| Compound | Space group | System | Theory | Remark | Result |
|---|---|---|---|---|---|
| pristine molybdenum (110) substrate | - | C atom (bonded to 3 H and Pt) of intact adsorbed Pt(MeCp)Me3, 0.89 nm⁻² coverage | r2SCAN ΔSCF on r2SCAN+rVV10 geometries | its lab check passed, but had no case like this; partly dissociated, with a bond stretched by over 18% | core-level C 1s binding energy (from the Fermi level, calibrated to one measured line) 283.38 eV |
| gaseous VO2Cl | - | name: chlorodioxovanadium | B2GP-PLYP-D3(BJ)//ωB97X-D3(BJ) | not checked against measurements; the double hybrid and the other functionals disagree | anion vertical detachment energy 2.40 eV |
| Pca2₁ ZrO2 with 3.12% C on the cation sites | - | zero stress, single Zr31CO64 SQS, single domain, axis 1 ∥ long axis, axis 3 ∥ P (fluorite reference) | DFT (PBEsol) | not checked against measurements | elastic constant C44 75 GPa; elastic constant C55 77 GPa; elastic constant C66 108 GPa |
| initially bare Si0.5Ge0.5(100), with buckled dimers (p(2×2)), after adsorbing 13.1 F per nm² | - | surface unit cell of 1.23 nm² | r2SCAN+rVV10 | a rebuilt layer, which a real surface needn't reach; one random arrangement of the alloy | mean Bader charge before the modification (surface Si bonded to 2 F of the added atoms) 0.10 e; mean Bader charge after the modification (surface Si bonded to 2 F of the added atoms) 1.73 e; mean length of the intact back bonds to Ge, Si before the modification (surface Si bonded to 2 F of the added atoms) 2.364 Å; mean length of the intact back bonds to Ge, Si after the modification (surface Si bonded to 2 F of the added atoms) 2.357 Å |
| otherwise hydrogen-terminated Si(001) 2x1 surface with rebonded SB-type steps | - | reaction SnCl4(g) → SnCl3* + Cl* (dissociative adsorption) at the two atoms of the upper terrace's last dimer (bare Si and bare Si), surface cell area 4.73 nm² | r2SCAN+rVV10 | a bare dimer is flat rather than buckled in some state | length of the new Sn-Si bond in the product 2.57 Å; length of the new Cl-Si bond in the product 2.08 Å |
| amorphous SiO2 with a surface concentration of 1.4 free –OH sites/nm² | - | etch step (*O)3Si(OH) + H2O(g) → (*O)2Si(OH)2 + *OH (H2O breaking the Si-O back bond), scission of the 1.66 Å bond at the Si with starting Si-O bonds of 1.62, 1.64, 1.64 and 1.66 Å, in-plane cell area 1.45 nm² | HSE06-D3(BJ)//r2SCAN+rVV10 | not checked against measurements; one patch of a glass that a learned potential made; one site of one small amorphous model; the surface is metastable, as it has a lower form | adsorption energy before reaction (negative if bound) -1.06 eV |
| bare TiN(100) versus amorphous SiO2 with 4.1 OH per nm² | - | initial uptake of HfCl4 after the inhibitor (dimethylamino)trimethylsilane (100 Pa; a full layer wherever it stays), p_precursor = 10 Pa | transition-state theory on rev-vdW-DF2//r2SCAN+rVV10 (no better than guessing on published processes) | this method missed its lab check on sticking probabilities; first steps on ideal surfaces, not a film's selectivity; one patch of a glass that a learned potential made; the slab has a lower form; this approach missed its lab check on selectivity; uptake on SiO2 may be too high; uptake on TiN(100) may be too high | log10 of the uptake rate on TiN(100) over that on SiO2 (150 °C) 16.5; log10 of the uptake rate on TiN(100) over that on SiO2 (250 °C) 14.3 |
| gaseous BFBr2⁻ | - | doublet, anion of: dibromofluoroborane | ωB97X-D3(BJ) | - | harmonic wavenumber (mode 1 of 6 in ascending order) 132 cm-1; harmonic wavenumber (mode 2 of 6 in ascending order) 243 cm-1; harmonic wavenumber (mode 3 of 6 in ascending order) 304 cm-1; harmonic wavenumber (mode 4 of 6 in ascending order) 499 cm-1; harmonic wavenumber (mode 5 of 6 in ascending order) 574 cm-1; harmonic wavenumber (mode 6 of 6 in ascending order) 1089 cm-1 |
| tetragonal Hf4NiP | P4/mcc, tetragonal | relaxed using the r2SCAN functional | r2SCAN + SOC + Boltzmann transport with a constant mean free path | the same calculation in r2SCAN missed its lab check | apparent carrier density from the size of the mean Hall coefficient at 295 K 2.48 ×10²² cm⁻³; Hall mobility at 295 K per nm of mean free path 1.31 cm²/(V s) |
| elementary step SiH* → H* + Si* on the Si-terminated Mo3Si(110) slab | - | - | harmonic transition-state theory on rev-vdW-DF2 | this method missed its lab check on barriers | log10 of the forward rate constant in s⁻¹ (200 °C) 10.3; log10 of the forward rate constant in s⁻¹ (300 °C) 10.8; log10 of the forward rate constant in s⁻¹ (400 °C) 11.1; log10 of the backward rate constant in s⁻¹ (300 °C, per site at unit coverages) 10.9 |
| Pt2Mo-type VNi2 | - | r2SCAN-optimized geometry with lattice parameters a < b < c | DFT (PBEsol) | - | product ρλ of resistivity and mean free path (constant mean free path, along a) 4.26 ×10⁻¹⁶ Ω m²; product ρλ of resistivity and mean free path (constant mean free path, along b) 6.43 ×10⁻¹⁶ Ω m²; product ρλ of resistivity and mean free path (constant mean free path, along c) 18.3 ×10⁻¹⁶ Ω m²; product ρλ of resistivity and mean free path (constant mean free path, from the conductivity's mean over directions) 6.75 ×10⁻¹⁶ Ω m² |
| Si dangling bond (three C back bonds) near the interface of SiO2 with the polar faces of 4H-SiC | - | 0.8 Å into the 4H-SiC from interface 1, the Si face, (0001), of 4H-SiC against SiO2, total charge 0, reaction: Si• + HCl → Si-Cl + H | hybrid DFT (HSE06) | one path at one site in one model; the released atom ends up bonded, not free; an end point may not be fully relaxed; not checked against measurements | energy of the transition state relative to the neutral dangling bond alone and HCl in the gas 2.27 eV; energy of the final state relative to the neutral dangling bond alone and HCl in the gas -0.15 eV; reaction energy from separated reactants to separated products 1.70 eV |